Calculated properties

r2SCAN gives interstitial nitrogen near the interface of SiO2 on Si3N4 (1.1 Å into amorphous SiO2 from interface 2, bonded to 1 N + 1 Si at charge +1 and to 3 Si at charge -3) (remark: one site in one model; one charge is only metastable; the same calculation in HSE06 missed its lab check) a thermodynamic transition level ε(0/-1) relative to the valence band maximum of amorphous Si3N4 of -0.48 eV.